Simulation summary

compound & space group & theory & formation energy [eV/atom] \\
\hline
KP$_{2}$N$_{3}$F$_{2}$ & P$\bar{3}$1m & r2SCAN & -1.50 \\